First-principles data

| Crystal | Symmetry | Functional | Magnetization M [μB/atom] |
|---|---|---|---|
| Ge4Te3I2 | P-3m1 | r2SCAN+D4 | 0.00 |